We ran hybrid DFT (HSE06) on a nitrogen-on-oxygen antisite defect adjacent to an oxygen vacancy (NO–VO) in disilicon dinitride oxide (Si$_{2}$N$_{2}$O) (Cmc2$_{1}$, no. 36) (global-minimum configuration found for each charge state) (remark: the supercell may bias an open shell's anisotropy; a charge isn't stable at this strain; not checked against measurements) and found that its change in formation energy at a hydrostatic volume change of +1.5% (charge 0) is 78 meV, its change in formation energy at +2% biaxial strain in the (001) plane (charge 0) is 261 meV and its change in formation energy at +1% strain under uniaxial stress along [100] (charge 0) is 123 meV.